{"compound": "trigonal In₂Ga₃AlN₆", "space_group": "No. 156", "system": "oxygen substituting for nitrogen (ON) (site 6 of 6), 1/24 substitution", "method": "r2SCAN+D3(BJ)", "remark": "doubtful: it includes the strain energy of another functional's geometry", "substitution energy E_sub [eV]": -1.35}
{"compound": "kesterite-type Cu₂ZnGeTe₄", "system": "gold substituting for zinc (AuZn), 1/5 substitution", "method": "r2SCAN+rVV10", "remark": "doubtful", "substitution energy E_sub [eV]": 1.02}
{"compound": "orthorhombic Ta₅NbN₆", "space_group": "No. 25", "system": "carbon substituting for nitrogen (CN) (site 3 of 4), 1/12 substitution", "method": "r2SCAN+rVV10", "remark": "doubtful: it includes the strain energy of another functional's geometry", "substitution energy E_sub [eV]": 1.97}
{"compound": "hexagonal H₄PF", "space_group": "No. 186", "system": "oxygen substituting for fluorine (OF), 1/6 substitution", "method": "DFT-PBEsol", "substitution energy E_sub [eV]": 1.99}
{"compound": "2H-silicon carbide", "system": "nitrogen substituting for carbon (NC), 1/18 substitution", "method": "DFT (LDA)", "substitution energy E_sub [eV]": -0.18}
{"compound": "Zr2Ti3", "space_group": "Cm", "system": "Nb substituting for Ti (site 2 of 6), 1 in 18", "method": "DFT-r2SCAN", "remark": "doubtful: it includes the strain energy of another functional's geometry", "substitution energy E_sub [eV]": 0.19}
{"compound": "hcp lithium", "system": "tungsten on a lattice site (WLi), 1/48 substitution", "method": "DFT (LDA)", "substitution energy E_sub [eV]": 4.16}
{"compound": "α-lithium nitride", "system": "selenium substituting for nitrogen (SeN), +1% biaxial strain in the (0001) plane, 1/8 doping", "method": "MACE-MPA-0 (machine-learned potential)", "substitution energy E_sub [eV]": -0.91}
{"compound": "rhombohedral indium oxide (In₂O₃)", "space_group": "No. 160", "system": "germanium substituting for indium (GeIn) (5-fold site), 1/14 substitution", "method": "DFT-r2SCAN", "remark": "doubtful", "substitution energy E_sub [eV]": -0.27}
{"compound": "alpha-gold monoselenide", "system": "sulfur substituting for selenium (SSe) (site 1 of 2), 1/12 substitution", "method": "rVV10", "substitution energy E_sub [eV]": -0.15}
{"compound": "orthorhombic Sc₂InN₃", "space_group": "No. 71", "system": "sulfur substituting for nitrogen (SN) (site 1 of 2), 1/15 substitution", "method": "MACE-MPA-0 (machine-learned potential)", "substitution energy E_sub [eV]": 0.92}
{"compound": "tetragonal lithium gallium selenide (LiGaSe₂)", "space_group": "No. 115", "system": "sodium substituting for lithium (NaLi), 1/8 substitution", "method": "DFT-PBE", "remark": "doubtful: it includes the strain energy of another functional's geometry", "substitution energy E_sub [eV]": 0.59}
{"compound": "rhombohedral NaBiSn₂O₆", "space_group": "No. 146", "system": "gallium substituting for tin (GaSn) (site 2 of 2), 1/6 substitution", "method": "DFT-PBEsol", "substitution energy E_sub [eV]": 1.07}
{"compound": "rhombohedral CoCuSi₄", "space_group": "No. 166", "system": "nickel substituting for cobalt (NiCo), 1/4 substitution", "method": "DFT (LDA)", "remark": "doubtful: it includes the strain energy of another functional's geometry", "substitution energy E_sub [eV]": 0.60}
{"compound": "cubic silver (Ag)", "space_group": "No. 225", "system": "nickel on a lattice site (NiAg), 1/27 substitution", "method": "PET-OMat-S (machine-learned potential)", "substitution energy E_sub [eV]": 0.73}
{"compound": "cubic cobalt antimony sulfide (CoSbS)", "space_group": "No. 198", "system": "phosphorus substituting for sulfur (PS), 1/16 substitution", "method": "DFT-PBEsol", "substitution energy E_sub [eV]": 0.69}
{"compound": "sapphire (alumina)", "system": "nitrogen substituting for oxygen (NO), 1/24 substitution", "method": "DFT-r2SCAN", "remark": "doubtful: it includes the strain energy of another functional's geometry", "substitution energy E_sub [eV]": 5.62}
{"compound": "trigonal Sn₂PtSe₆", "space_group": "No. 164", "system": "hafnium substituting for tin (HfSn), 1/8 substitution", "method": "r2SCAN+rVV10", "remark": "doubtful: it includes the strain energy of another functional's geometry", "substitution energy E_sub [eV]": -2.83}
{"compound": "marcasite-type ruthenium diantimonide", "space_group": "No. 58", "system": "copper substituting for ruthenium (CuRu), 1/8 substitution", "method": "DFT-r2SCAN", "remark": "doubtful: it includes the strain energy of another functional's geometry", "substitution energy E_sub [eV]": 1.44}
{"compound": "zinc-blende germanium carbide", "space_group": "No. 216", "system": "nitrogen substituting for carbon (NC), 1/16 substitution", "method": "DFT-r2SCAN", "substitution energy E_sub [eV]": 0.58}
{"compound": "orthorhombic Ba₅Sn₃", "space_group": "No. 69", "system": "arsenic substituting for tin (AsSn) (8-fold site), 1/12 substitution", "method": "MACE-MPA-0 (machine-learned potential)", "substitution energy E_sub [eV]": -0.82}
{"compound": "trigonal HfZrSe₂Te₂", "space_group": "No. 156", "system": "arsenic substituting for selenium (AsSe) (next to 3 Hf), 1/8 substitution", "method": "r2SCAN+D3(BJ)", "substitution energy E_sub [eV]": 1.73}
{"compound": "rhombohedral ordered Ge₀.₁₂₅Si₀.₈₇₅", "space_group": "No. 160", "system": "gallium substituting for silicon (GaSi) (site 6 of 7), 1/28 substitution", "method": "DFT-PBE", "substitution energy E_sub [eV]": 0.63}
{"compound": "hexagonal Cu₂SnBi", "space_group": "No. 187", "system": "indium substituting for tin (InSn), 1/8 substitution", "method": "PET-MAD-S 1.6 (machine-learned potential)", "substitution energy E_sub [eV]": -0.11}
{"compound": "hexagonal vanadium nitride (VN)", "space_group": "No. 194", "system": "manganese substituting for vanadium (Mn_{V}), 1/18 substitution", "method": "r2SCAN+rVV10", "remark": "doubtful: it includes the strain energy of another functional's geometry", "substitution energy E_sub [eV]": 1.88}
{"compound": "trigonal Co₂NiSi₆", "space_group": "No. 164", "system": "arsenic substituting for silicon (AsSi) (next to 1 Co and 3 Ni), 1/24 substitution", "method": "DFT-r2SCAN", "substitution energy E_sub [eV]": 1.03}
{"compound": "orthorhombic yttrium orthoaluminate (YAlO₃)", "space_group": "No. 74", "system": "scandium substituting for yttrium (ScY), 1/8 substitution", "method": "MACE-MPA-0 (machine-learned potential)", "substitution energy E_sub [eV]": 0.70}
{"compound": "α-silicon nitride", "system": "carbon substituting for nitrogen (CN) (site 2 of 4), 1/16 substitution", "method": "DFT-PBE", "remark": "doubtful: it includes the strain energy of another functional's geometry", "substitution energy E_sub [eV]": 3.11}
{"compound": "tetragonal lithium nickel oxide (LiNiO₂)", "space_group": "No. 141", "system": "magnesium substituting for lithium (MgLi), 1/8 substitution", "method": "DFT-PBE", "substitution energy E_sub [eV]": -1.58}
{"compound": "rhombohedral Li₄La₂TlIn", "space_group": "No. 166", "system": "silicon substituting for thallium (SiTl), 1/4 substitution", "method": "MACE-MPA-0 (machine-learned potential)", "substitution energy E_sub [eV]": 0.11}
{"compound": "Ga3Al3P4Sb2", "space_group": "Pmm2", "system": "Te substituting for Sb (next to 4 Ga), 1 in 4", "method": "AM05", "remark": "doubtful: it includes the strain energy of another functional's geometry", "substitution energy E_sub [eV]": 0.45}
{"compound": "chalcopyrite copper aluminum ditelluride", "system": "mercury substituting for aluminum (HgAl), 1/8 substitution", "method": "PBE+D3(BJ)", "substitution energy E_sub [eV]": 0.99}